Task: estimate the DFT-PBEsol result for Al6 As1 In2 N4 Sb3 [Cm, No. 8].
Answer: mean distance d_avg of the 2 nearest atoms from the In site 2.598 Å